Calculations on the (11$\bar{2}$0) surface plane of hexagonal SSeTlY [P6$_{3}$mc] (6.0 Å thin film) with HSE06 yield a conduction band minimum below the vacuum level of 2.20 eV. With HISS, we obtain for Ti3GaC [Cmcm] a computed electronic band gap of 0.00 eV. Calculations on the (10$\bar{1}$1) surface plane of rhombohedral Ta$_{6}$V$_{7}$ [R$\bar{3}$m] (8.5 Å thin film) with HSE06 yield a work function Φ of 4.03 eV. Calculations on rhombohedral AgPt$_{4}$ [R$\bar{3}$m] with r2SCAN+D3(BJ)-ATM (remark: doubtful: it includes the strain energy of another functional's geometry) yield a ΔE$_{f}$ of -0.01 eV atom⁻¹. Calculations on the (11$\bar{2}$0) surface plane of trigonal Al$_{4}$AsPSb$_{2}$ [P3m1] (4.1 Å thin film) with r2SCAN yield a conduction band minimum below the vacuum level of 3.67 eV. With r2SCAN+rVV10+SOC, we obtain for a neutral Ta$_{\mathrm{Pd}}$ center in orthorhombic PdTa$_{2}$ [Fmmm] (supercell of 27 atoms) a density of electronic states g(E) within roughly 0.4 eV on either side of the Fermi level of 0.802 states/eV per atom. Calculations on the (11-20) surface of Zr2B [R3m] (6.3 Å film) with r2SCAN (remark: doubtful: the cells may differ in a second way, such as a distortion that only some of them made, so their differences needn't come from the stated change) yield a surface energy σ of 2.10 J/m^2. With r2SCAN, we obtain for Te substituting for I in RbKBrI [P4/mmm] (1 in 8) a unit-cell parameter a of 4.955 Å, a unit-cell edge length c of 7.114 Å, an average of the 6 shortest interatomic distances from the doping site of 3.540 Å and a volumetric strain based on volume per atom of 0.279 %. With MACE-MPA-0 (machine-learned potential), we obtain for a neutral V$_{\mathrm{K}}$ center in trigonal CsK$_{2}$O$_{8}$P$_{2}$Yb [P$\bar{3}$m1] (relative to the pure elements, supercell of 28 atoms) (remark: doubtful: the result may have an error that comes from the set-up or the analysis) an E$_{form}$ of 4.35 eV. Calculations on a Ge$_{\mathrm{B}}$ center in orthorhombic B$_{2}$Li$_{2}$S$_{5}$ [Cmcm] (site fraction 1/8) with HSE06 yield a computed largest eigenvalue gap in the neighborhood of the Fermi level of 1.286 eV, a computed energy separation between the highest filled and lowest empty states of 1.286 eV, a total magnetic moment per cell of 1 μB and a maximum local spin moment of 0.212 μB. With HSE06, we obtain for the (100) surface plane of tetragonal Au$_{4}$Ti [I4/m] (9.7 Å thin film) a computed electronic band gap of 0.00 eV. With SOGGA, we obtain for a neutral Hg-on-Cs antisite in Cs2SnHgBr6 [R-3] (30-atom cell, from the pure elements) (remark: doubtful: it includes the strain energy of another functional's geometry) an E$_{form}$ of 4.09 eV. Calculations on a Ge$_{\mathrm{Al}}$ center in chalcopyrite AlCuTe$_{2}$ (site fraction 1/8) with HSE06 (remark: doubtful: it includes the strain energy of another functional's geometry) yield a substitutional energy of 2.00 eV. Calculations on orthorhombic Al$_{5}$PRu$_{6}$ [Immm] with PBEsol yield a compression modulus of 230 GPa. Calculations on the (110) surface plane of orthorhombic AlGa$_{2}$N$_{3}$ [C222$_{1}$] (4.2 Å thin film) with LDA (remark: doubtful: it includes the strain energy of another functional's geometry) yield a surface energy σ of 3.66 J/m^2. With r2SCAN, we obtain for monoclinic Cr$_{2}$ScTe$_{4}$ [C2/m] an atomic volume of 26.7 Å³ per atom.